We ran HSE06 on a Si dangling bond (backed by two Si and one Ge) with added F near the interface of nitrided SiO2 on Si0.75Ge0.25(110) strained to Si (1.0 angstroms inside the Si0.75Ge0.25 from interface 2) (remark: one site in one model; shallow levels aren't counted; a lower structure may be missing) and found that its stable charge state q for E_F anywhere in the Si0.75Ge0.25 band gap is 0.00 e.